Simulation summary

* In2Al2P3As (Cm), neutral Al vacancy (next to 4 P), 32-atom cell, from the pure elements: DFT-r2SCAN ΔEf 5.29 eV
* Ti3NbCo8 (No. 8), neutral Ti monovacancy (next to 12 Co, 3 Nb and 1 Ti), 36 atoms per supercell, pure elements as reference: DFT-PBEsol ΔEf 2.87 eV
* ZrCu3 (No. 12), neutral Cu antisite on the Zr site (16-fold site), 36-atom supercell, Cu-rich conditions: DFT-HSE06 (remark: doubtful: it includes the strain energy of another functional's geometry) ΔEf -0.19 eV
* Cs2PdH2 (No. 58), neutral H monovacancy, 30 atoms per supercell, pure elements as reference: BLYP (remark: doubtful: it includes the strain energy of another functional's geometry) ΔEf 1.53 eV
* Zr6ZnSb2 (No. 157), neutral Zr monovacancy (11-fold site), 27 atoms per supercell, pure elements as reference: DFT-PBEsol ΔEf 3.22 eV
* La4BiAs2Te (P2/m), neutral As vacancy (site 1 of 2), 32-atom cell, from the pure elements: DFT-HSE06 (remark: doubtful: it includes the strain energy of another functional's geometry) ΔEf 4.36 eV
* Rh3Cu5 (No. 166), neutral Cu monovacancy (site 3 of 3), 32-atom supercell, Rh-rich conditions: optPBE-vdW (remark: doubtful: it includes the strain energy of another functional's geometry) ΔEf 1.05 eV
* ordered In0.5Ga0.5P (No. 166), neutral P monovacancy (next to 1 P), 32 atoms per supercell, pure elements as reference: PET-OMat-S (machine-learned potential) ΔEf 1.37 eV
* IrZnIn2 (No. 194), neutral Ir antisite on the In site, 32 atoms per supercell, pure elements as reference: DFT-HSE06 (remark: doubtful: it includes the strain energy of another functional's geometry) ΔEf 0.50 eV
* LaAl2Si2 (No. 164), neutral La monovacancy, 45 atoms per supercell, pure elements as reference: MS-B86bl (remark: doubtful: it includes the strain energy of another functional's geometry) ΔEf 3.32 eV
* ZrO2 (zirconium(IV) oxide) (No. 12), neutral Zr monovacancy (site 2 of 2), 36-atom supercell, O-rich conditions: r2SCAN+D3(BJ) ΔEf 6.70 eV
* Hf2NbAl (No. 123), neutral Hf monovacancy, 32 atoms per supercell, pure elements as reference: DFT-HSE06 (remark: doubtful: it includes the strain energy of another functional's geometry) ΔEf 2.59 eV
* Pd3Bi2S2 (I213), neutral Pd interstitial, 28-atom cell, from the pure elements: vdW-DF2 (remark: doubtful: it includes the strain energy of another functional's geometry) ΔEf 1.91 eV
* HfPtPd2Te8 (No. 156), neutral Te self-interstitial, 36 atoms per supercell, pure elements as reference: BLYP (remark: doubtful: it includes the strain energy of another functional's geometry) ΔEf 2.00 eV
* Pb6S2SeTe3 (C2), neutral Se-on-S antisite (site 1 of 2), 36-atom cell, from the pure elements: DFT-r2SCAN ΔEf -0.11 eV
* Ge4Si3 (No. 119), neutral Ge antisite on the Si site (site 2 of 3), 70-atom supercell, Si-rich conditions: DFT-HSE06 (remark: doubtful: it includes the strain energy of another functional's geometry) ΔEf -0.03 eV
* Ba3PtAs4 (No. 71), neutral Ba monovacancy (8-fold site), 40 atoms per supercell, pure elements as reference: PET-OMAD-S (machine-learned potential) ΔEf 3.45 eV
* Cd5HgS3Se3 (No. 156), neutral Se monovacancy (next to 3 Cd and 1 Hg), 48 atoms per supercell, pure elements as reference: DFT-HSE06 ΔEf 2.18 eV
* TiSn3S6Se2 (No. 156), neutral Se monovacancy (site 1 of 2), 36 atoms per supercell, pure elements as reference: HSE06+D3(BJ) (remark: doubtful: it includes the strain energy of another functional's geometry) ΔEf 1.72 eV
* Pd2NiTe6 (No. 162), neutral Pd monovacancy, 27 atoms per supercell, pure elements as reference: PET-OMat-S (machine-learned potential) ΔEf 1.54 eV
* SnSi5C4Ge2 (No. 25), neutral Ge antisite on the Sn site, 48 atoms per supercell, pure elements as reference: DFT-HSE06 (remark: doubtful: it includes the strain energy of another functional's geometry) ΔEf -0.70 eV
* Mg2CdZnO4 (No. 6), neutral O monovacancy (site 6 of 8), 64 atoms per supercell, pure elements as reference: DFT (LDA) (remark: doubtful: it includes the strain energy of another functional's geometry) ΔEf 4.99 eV
* Sr2OsH6 (No. 225), neutral Os self-interstitial, 72 atoms per supercell, pure elements as reference: DFT-HSE06 (remark: doubtful: it includes the strain energy of another functional's geometry) ΔEf 4.31 eV
* Sr5Cu3 (No. 69), neutral Sr monovacancy (4-fold site), 32-atom supercell, Cu-rich conditions: vdW-DF (remark: doubtful: it includes the strain energy of another functional's geometry) ΔEf 0.56 eV
* MnCr2Se4 (No. 2), neutral Se self-interstitial, 28 atoms per supercell, pure elements as reference: AM05 (remark: doubtful: it includes the strain energy of another functional's geometry) ΔEf 2.73 eV
* ordered In0.25Ga0.75As (No. 25), neutral interstitial Cu, 32 atoms per supercell, pure elements as reference: r2SCAN+D4 (remark: doubtful: the cell, or its vacuum, may be too small for this result) ΔEf 2.23 eV
* ordered Sn0.5Ge0.5 (No. 2), neutral Ge monovacancy (site 2 of 3), 24-atom supercell, Ge-rich conditions: DFT-PBEsol ΔEf 1.45 eV
* Ca3PdAg2 (No. 123), neutral Ag monovacancy, 24 atoms per supercell, pure elements as reference: LAK (remark: doubtful: it includes the strain energy of another functional's geometry) ΔEf 0.61 eV
* Pt2Cu3Zn3 (No. 47), neutral Cu monovacancy (next to 2 Cu, 4 Pt and 6 Zn), 32 atoms per supercell, pure elements as reference: DFT-r2SCAN ΔEf 0.86 eV
* Hf2TiZrO8 (No. 82), neutral Ti monovacancy, 48 atoms per supercell, pure elements as reference: r2SCAN+D3(BJ)-ATM (remark: doubtful: it includes the strain energy of another functional's geometry) ΔEf 15.73 eV
* Sn5Ge8C (Cm), neutral Ge-on-Sn antisite (site 1 of 5), 42-atom cell, from the pure elements: PET-MAD-S 1.6 (machine-learned potential) ΔEf 0.94 eV
* UV2 (No. 227), neutral U monovacancy, 24-atom supercell, V-rich conditions: PBEsol+SOC ΔEf 4.98 eV